Simulation summary

| Formula | Theory | Formation energy (reference: atom in c-Si) [eV] | Migration barrier height ΔE_m [eV] |
|---|---|---|---|
| Si⁴⁺–N–Si⁴⁺ diffusion path of arsenic (nitrogen in place of oxygen) across site 21 (Si–O–Si bond angle 130°) in a-SiO2 structure G | PET-MAD (a learned potential) | 1.81 | 0.179 |